First-principles data

Calculations on a surface W atom (bonded to H and 10 W, and to S of the adsorbate; 0.1 Å above the adsorbate-free surface's top heavy atom) beside reacted MeSH (split into CH3S (on W) and H (on W)) on bare W(110) (coverage 0.88 per nm²) with RPBE ΔSCF on r2SCAN+rVV10 geometries (remark: its lab check passed, but had no case like this; other products may be lower) yield a W 4f7/2 BE (vs. E$_{F}$, one-point calibration to experiment) of 31.33 eV and a binding energy offset of the tungsten 4f7/2 photoemission peak from the substrate's own peak of -0.06 eV.